We ran SevenNet-0 (machine-learned potential) on CoCu3 (Cmmm, no. 65) (uniaxial strain ε = +2% along [100]) and found that its strain energy E_s is 1.574 meV per atom and its applied uniaxial stress (σ > 0 for tension) is 2.093 GPa.
When Na2Hf3Cl8 (R3m, no. 160) (biaxial ε_∥ = +4.5%, (11-20) plane) is calculated with DFT-PBEsol, the strain energy E_s is 16.17 meV per atom and the mean in-plane normal stress in the tension-positive convention is 2.569 GPa.